First-principles data

With PBE, we obtain for PdPtSn8 [C222, orthorhombic] (remark: doubtful: it includes the strain energy of another functional's geometry) an energy of mixing from PtSn4 and PdSn4 in the Ccce structure of 1.01 meV/atom.